First-principles data

According to BEEF-vdW, Co1 Cu1 Pt2 [P4/mmm, no. 123] has a polycrystalline P-wave velocity of 4.387 km s⁻¹, a transverse elastic wave velocity in the polycrystal of 2.315 km s⁻¹ and a Debye temperature Θ_D from the average sound velocity of 320.2 K.

At the SevenNet-l3i5 (machine-learned potential) level, Ir1 Pd1 Ti6 [Pm-3, no. 200] shows a polycrystalline P-wave velocity of 5.270 km s⁻¹, a transverse elastic wave velocity in the polycrystal of 2.228 km s⁻¹ and a Debye temperature Θ_D from the average sound velocity of 297.8 K.

According to MACE-MPA-0+D3(BJ) (machine-learned potential), Sr2YFeO6 [Fm-3m] has a polycrystalline P-wave velocity of 6.312 km s⁻¹, a transverse elastic wave velocity in the polycrystal of 3.429 km s⁻¹ and a Debye temperature Θ_D from the average sound velocity of 480.3 K.

At the DFT-r2SCAN level, Mn1 Ru2 Y2 [Immm, no. 71] shows a polycrystalline P-wave velocity of 4.590 km s⁻¹, a transverse elastic wave velocity in the polycrystal of 2.260 km s⁻¹ and a Debye temperature Θ_D from the average sound velocity of 277.4 K.

According to SevenNet-0 (machine-learned potential), BeCu3O4 [P-43m] (remark: doubtful: the cell is unstable against strain in DFT) has a polycrystalline P-wave velocity of 5.845 km s⁻¹, a transverse elastic wave velocity in the polycrystal of 2.367 km s⁻¹ and a Debye temperature Θ_D from the average sound velocity of 366.9 K.

At the DFT-PBEsol level, ordered Cd0.25Hg0.75S [P-43m, no. 215] (at the lattice parameters of MgHg3S4) shows a polycrystalline P-wave velocity of 3.514 km s⁻¹, a transverse elastic wave velocity in the polycrystal of 1.427 km s⁻¹ and a Debye temperature Θ_D from the average sound velocity of 165.2 K.

At the DFT-r2SCAN level, Al2 Co1 Pd6 [Fmmm, no. 69] (remark: not the ground state) shows a polycrystalline P-wave velocity of 5.046 km s⁻¹, a transverse elastic wave velocity in the polycrystal of 2.431 km s⁻¹ and a Debye temperature Θ_D from the average sound velocity of 335.9 K.

At the PET-OMat-S (machine-learned potential) level, Ta8V3CrIr4 [Pm-3m] shows a polycrystalline P-wave velocity of 4.763 km s⁻¹, a transverse elastic wave velocity in the polycrystal of 2.373 km s⁻¹ and a Debye temperature Θ_D from the average sound velocity of 315.6 K.

According to DFT-PBEsol, MoMnNi2 [I4/mmm] has a polycrystalline P-wave velocity of 6.302 km s⁻¹, a transverse elastic wave velocity in the polycrystal of 3.337 km s⁻¹ and a Debye temperature Θ_D from the average sound velocity of 489.6 K.

According to DFT-PBEsol, MoAu5 [Cmmm] (remark: not the ground state) has a polycrystalline P-wave velocity of 3.524 km s⁻¹, a transverse elastic wave velocity in the polycrystal of 1.386 km s⁻¹ and a Debye temperature Θ_D from the average sound velocity of 182.4 K.

According to DFT-PBEsol, EuIn2 [Imma] has a polycrystalline P-wave velocity of 3.145 km s⁻¹, a transverse elastic wave velocity in the polycrystal of 1.790 km s⁻¹ and a Debye temperature Θ_D from the average sound velocity of 198.1 K.

According to MACE-MPA-0 (machine-learned potential), rock-salt SnS [Fm-3m] has a polycrystalline P-wave velocity of 4.155 km s⁻¹, a transverse elastic wave velocity in the polycrystal of 2.056 km s⁻¹ and a Debye temperature Θ_D from the average sound velocity of 234.5 K. Measurements on SnS (Pnma) find a longitudinal speed of sound of 3715 m/s (ultrasonic pulse echo) and a transverse speed of sound of 1701 m/s (ultrasonic pulse echo). Measurements on SnS (orthorhombic, Pnma) find a Debye temperature of 270 K (80 K).